## Hg2GeTe4 (space group I-4)
vdW-DF3-opt1 results
average volume per atom: 32.3 Å^3/atom

## Ni6SnSb (space group P-6m2)
DFT-r2SCAN results
average volume per atom: 12.5 Å^3/atom

## ordered Ba0.5Sr0.5ZnO2 (space group Pmn21)
rigid-ion Morse (force field) results
average volume per atom: 14.7 Å^3/atom

## GaB2Sb3 (space group P3m1)
PET-OMAD-S (machine-learned potential) results
average volume per atom: 20.9 Å^3/atom

## Heusler FeCo2Ge (space group Fm-3m), uniaxially strained by -0.8% along [111]
MACE-MPA-0 (machine-learned potential) results
average volume per atom: 11.7 Å^3/atom

## La2Ge2Se (space group R-3m), at 2 GPa
PET-OMAD-S (machine-learned potential) results
average volume per atom: 24.5 Å^3/atom

## BaCdSe2 (space group P63/mmc)
SG4 results
average volume per atom: 27.7 Å^3/atom

## LuBiV2O8 (space group I-4m2)
DFT (LDA) results
average volume per atom: 12.9 Å^3/atom

## NbVSi (space group P4/nmm)
DFT-PBEsol results
average volume per atom: 14.4 Å^3/atom

## ordered Sn0.5Ge0.5Se0.5Te0.5 (space group R3m), (0001) plane strained biaxially by -1.5%
PET-OMAD-S (machine-learned potential) results
average volume per atom: 26.1 Å^3/atom

## CsTlCaBrI3 (space group Imm2)
DFT-r2SCAN results
average volume per atom: 45.6 Å^3/atom

## V3Mo (space group Immm)
PET-OMAD-S (machine-learned potential) results
average volume per atom: 13.5 Å^3/atom

## Sr2Au (space group I4/mmm)
DFT-PBEsol results
average volume per atom: 34.2 Å^3/atom

## Sn7GeAs8Se8 (space group P2), at 1 GPa
rVV10 results
average volume per atom: 28.7 Å^3/atom

## Sr5BaO6 (space group C2/m)
DFT-r2SCAN results
average volume per atom: 17.9 Å^3/atom

## ordered LaPtI0.5Br0.5 (space group C2/m)
rVV10 results
average volume per atom: 31.9 Å^3/atom